DFT results

At the r2SCAN level, the zinc niobium fluoride ZnNbF6 (P42/m) shows a ΔE_f of -2.91 eV atom⁻¹.
At the r2SCAN level, Sr3PtC2 (R3m) shows a V/N of 25.0 Å3/atom.
At the r2SCAN+rVV10 level, the chromium hafnium telluride CrHfTe4 (P2/m) (remark: the magnetic order is undecided) shows a maximum magnetic moment on an individual atom of 3.03 Bohr magnetons, a magnetic polarization J of 0.18 T, an absolute DOS spin polarization at E_F of 36 % and an energy change from FM to the most stable non-FM ordering of 1 meV per magnetic atom.
At the r2SCAN level, HfTi8PbSi2C6 (P3m1) shows a net magnetization of 0.00 μB/atom.
According to r2SCAN+rVV10, the magnesium nickel arsenide MgNi5As4 (C2) has a ΔE_f of -0.31 eV atom⁻¹.
According to r2SCAN, BaLaSbO5 (P21/c) has a V/N of 15.9 Å3/atom.
At the r2SCAN level, CrAu7Bi intermetallic (Pmmn) shows a density ρ of 16.12 g/cm^3, an E_compound − E_competing phases of 17 meV atom⁻¹, an E_coh per atom of 3.33 eV atom⁻¹ and a total DOS at the Fermi energy of 0.35 per eV per atom.
At the r2SCAN+rVV10 level, the tin oxide Sn3O5 (Immm) shows a density ρ of 7.38 g/cm^3, an E_compound − E_competing phases of 257 meV atom⁻¹ and an E_coh per atom of 4.65 eV atom⁻¹.
According to r2SCAN+D4, Bi2PoTeS (P21/m) has a density ρ of 7.98 g/cm^3 and an E_compound − E_competing phases of -2 meV atom⁻¹.
At the r2SCAN level, alpha-quartz SiO2 shows a calculated band-gap energy of 6.60 eV. As measured, it has a band gap of 8.9 eV (α-quartz).
According to HSE06, the cobalt bromide CoBr2 (Pnnm) has an average altermagnetic spin splitting (HSE06) of 0.074 eV.
At the r2SCAN level, the zinc aluminum sulfide ZnAl2S4 (P1) shows a net magnetization of 0.00 μB/atom.
According to r2SCAN+rVV10, Si2Se3 (C2) has a calculated band-gap energy of 2.03 eV.
According to PBEsol+DMFT at 600 K with a fixed double counting, paramagnetic, Mo2CrB2 (P4/mbm) (double counting: fixed, kelvin: 600) has a DMFT-calculated electronic gap of the paramagnet of 0.0 eV, a mass renormalisation factor within DMFT of 1.30, a Sommerfeld constant per formula unit calculated within DMFT of 10.4 mJ/(mol K²), a local magnetic moment at long times in dynamical mean-field theory of 0.50 Bohr magnetons and an instantaneous on-site magnetic moment m_inst (DMFT) of 1.98 Bohr magnetons.
According to r2SCAN, the nickel aluminum titanium oxide NiAl2TiO6 (R3) has a density ρ of 4.61 g/cm^3, an E_compound − E_competing phases of 35 meV atom⁻¹ and an E_coh per atom of 6.22 eV atom⁻¹.
At the r2SCAN level, GeWN3 (P63/mmc) (no spin) shows a ΔE_f of -0.35 eV atom⁻¹.
According to r2SCAN, the nickel boride Ni3B2 (P4/mbm) has a V/N of 8.3 Å3/atom.
At the r2SCAN level, ordered FeGe0.2Si0.8 (P212121) shows a shear modulus of elasticity of 111 GPa and an elastic modulus of 278 GPa.
According to r2SCAN+U, Mg3Mn2O5 (I4/mmm) has a ΔE_f of -2.59 eV atom⁻¹.
According to r2SCAN, VSi2P4 (R3m) has a calculated min. direct gap of 0.32 eV.
According to r2SCAN, the erbium manganese nickel boride Er4Mn3Ni13B4 (Amm2) has a shear modulus of elasticity of 78 GPa and an elastic modulus of 200 GPa.
At the r2SCAN+U+rVV10 level, the tin vanadium oxide Sn3VO5 (P21/c) shows a V/N of 15.4 Å3/atom.
At the r2SCAN+rVV10 level, Fe2SBr2 (F222) shows a net magnetization of 0.00 μB/atom.
At the r2SCAN level, Ti5Ge4 (Pnma) shows a net magnetization of 0.00 μB/atom.
According to r2SCAN, Ag2TaSbO6 (R-3) has a V/N of 11.9 Å3/atom.
According to r2SCAN, Ba3FeWN5 (P21) has a maximum magnetic moment on an individual atom of 3.11 Bohr magnetons, a magnetic polarization J of 0.00 T and an energy change from FM to the most stable non-FM ordering of -546 meV per magnetic atom.
According to r2SCAN+rVV10, MoAgSbS (P63mc) has a density ρ of 7.23 g/cm^3, an E_compound − E_competing phases of 157 meV atom⁻¹ and an E_coh per atom of 4.00 eV atom⁻¹.
According to r2SCAN, Hf2TaC2N (R-3m) has a shear modulus of elasticity of 166 GPa and an elastic modulus of 417 GPa.
According to PBEsol+DMFT at 600 K with a fixed double counting, paramagnetic, the iron palladium antimonide FePdSb4 (P21/c) (double counting: fixed, kelvin: 600) has a DMFT-calculated electronic gap of the paramagnet of 0.0 eV, a mass renormalisation factor within DMFT of 2.50, a Sommerfeld constant per formula unit calculated within DMFT of 39.0 mJ/(mol K²), a largest dynamically screened local magnetic moment along a single axis in the paramagnetic phase (DMFT) of 1.50 Bohr magnetons and a largest instantaneous local magnetic moment along one axis from DMFT of 2.10 Bohr magnetons.
According to r2SCAN+U, the beryllium vanadium oxide Be4VO5 (P3m1) (remark: the magnetic order is undecided) has a net magnetization of 0.00 μB/atom.
According to r2SCAN+U, the lanthanum manganese aluminum oxide LaMnAlO4 (P1) has a net magnetization of 0.00 μB/atom.
At the PBEsol+U+V level, LiAgFeNbO5 (C2) (element: Fe) shows a mean Hubbard parameter U from linear-response calculations of 6.52 eV, an average metal–ligand intersite Hubbard V from linear response of 1.43 eV and a d-projected weight at the valence-band maximum (VBM) within PBEsol+U+V of 55 %.